Crystal, Space group, Case, experimental value, Method, Remark, Result
W₂VS₃Se₃, Cm, +1.5% biaxial strain in the (100) plane, -, r²SCAN+D3(BJ), -, lattice constant a 15.45 Å; lattice constant b 3.292 Å; lattice constant c 7.458 Å; density 7.144 g/cm³; mean distance to the nearest neighbour 2.421 Å; shortest distance from W to its first shell of neighbours 2.372 Å
Rh₃IrAl₄, P4/mmm, -1% biaxial strain in the (110) plane, -, r2SCAN meta-GGA, -, lattice constant a 2.976 Å; lattice constant c 11.82 Å; density 9.659 g/cm³; mean distance to the nearest neighbour 2.553 Å; shortest distance from Al to its first shell of neighbours 2.549 Å; longest distance from Al to its first shell of neighbours 2.599 Å
CdHg₇Te₈, C2/m, at 2 GPa, -, DFT (PBEsol), -, lattice constant a 27.55 Å; lattice constant b 4.204 Å; lattice constant c 7.300 Å; density 10.01 g/cm³; mean distance to the nearest neighbour 2.966 Å; shortest distance from Hg to its first shell of neighbours 2.968 Å
Y₂Ga₄ScAlN₈, Amm2, -, -, r2SCAN meta-GGA, -, lattice constant a 6.844 Å; lattice constant b 6.763 Å; lattice constant c 9.086 Å; density 5.059 g/cm³; mean distance to the nearest neighbour 1.987 Å
tungsten trisulphide, Pm3̄m, -0.5% uniaxial strain along [111], -, r2SCAN meta-GGA, "doubtful: the k-mesh, or the interpolation on it, may be too coarse", lattice constant a 4.664 Å; density 4.582 g/cm³; mean distance to the nearest neighbour 2.332 Å; shortest distance from S to its first shell of neighbours 2.332 Å; longest distance from S to its first shell of neighbours 2.332 Å; mean transverse strain 0.189 %
AgAuIn₄, P6̄m2, -, -, r2SCAN meta-GGA, -, lattice constant a 3.481 Å; lattice constant c 13.10 Å; density 9.233 g/cm³; mean distance to the nearest neighbour 2.870 Å
SrCaPd₂O₆, Amm2, -0.8% uniaxial strain along [010], -, r2SCAN meta-GGA, -, lattice constant a 7.513 Å; lattice constant b 3.114 Å; lattice constant c 10.04 Å; density 6.169 g/cm³; mean distance to the nearest neighbour 2.091 Å; shortest distance from Pd to its first shell of neighbours 1.996 Å
RuCuAl3, I4mm, -, -, r2SCAN meta-GGA, -, lattice constant a 3.123 Å; lattice constant c 13.87 Å; density 6.030 g/cm³; mean distance to the nearest neighbour 2.555 Å
Ir₃Co₄, R3m, +1% uniaxial strain along [1-100], -, DFT (PBEsol), -, lattice constant a 2.639 Å; lattice constant c 43.21 Å; density 15.62 g/cm³; mean distance to the nearest neighbour 2.510 Å; shortest distance from Co to its first shell of neighbours 2.435 Å; longest distance from Co to its first shell of neighbours 2.639 Å
NiAs-type PtSn, -, -, "a = 4.103, c = 5.428 Å (NiAs type), density 13.18 g/cm³ (niggliite, nickeline group)", r2SCAN meta-GGA, -, lattice constant a 4.142 Å; lattice constant c 5.481 Å; density 12.80 g/cm³; mean distance to the nearest neighbour 2.748 Å; shortest distance from Sn to its first shell of neighbours 2.756 Å; longest distance from Sn to its first shell of neighbours 2.756 Å
Ni₇Si, Fm3̄m, +1.2% uniaxial strain along [111], -, DFT (PBEsol), -, lattice constant a 6.938 Å; density 8.731 g/cm³; mean distance to the nearest neighbour 2.441 Å; shortest distance from Ni to its first shell of neighbours 2.441 Å; longest distance from Ni to its first shell of neighbours 2.465 Å; mean transverse strain -0.294 %
W₂TiS₅Te, Cm, +0.5% biaxial strain in the (001) plane, -, HSE06+D3, -, lattice constant a 16.14 Å; lattice constant b 3.263 Å; lattice constant c 7.451 Å; density 6.508 g/cm³; mean distance to the nearest neighbour 2.417 Å; shortest distance from Te to its first shell of neighbours 2.715 Å
Co₃Ni₃Pt₂, Pmmm, -, -, DFT (PBEsol), -, lattice constant a 3.594 Å; lattice constant b 3.645 Å; lattice constant c 7.151 Å; density 13.17 g/cm³; mean distance to the nearest neighbour 2.531 Å
Cu₂CrSiSe₄, Pmn2₁, -, -, r2SCAN meta-GGA, -, lattice constant a 8.061 Å; lattice constant b 6.518 Å; lattice constant c 6.561 Å; density 5.039 g/cm³; mean distance to the nearest neighbour 2.348 Å; shortest distance from Si to its first shell of neighbours 2.289 Å
Fe₃Ni₅, R3̄m, at 7.5 GPa, -, r2SCAN meta-GGA, -, lattice constant a 2.468 Å; lattice constant c 48.44 Å; density 8.991 g/cm³; mean distance to the nearest neighbour 2.465 Å; shortest distance from Fe to its first shell of neighbours 2.463 Å; longest distance from Fe to its first shell of neighbours 2.485 Å
Hf₂TiPtSe₈, P2/m, at 2 GPa, -, r²SCAN+rVV10, -, lattice constant a 6.220 Å; lattice constant b 3.669 Å; lattice constant c 11.80 Å; density 7.597 g/cm³; mean distance to the nearest neighbour 2.566 Å; mean distance from the Hf site to its 6 nearest neighbours 2.641 Å